| Formula | Space group | Method | Computed excess of the least direct gap over the band gap in GLLB-SC [eV] |
|---|---|---|---|
| ScGa3S6 | R3 | GLLB-SC | 0.18 |
| BaZnOS | Cmcm | GLLB-SC | 0.00 |
| ordered MgSiAs0.5P1.5 | C2, no. 5 | GLLB-SC | 0.00 |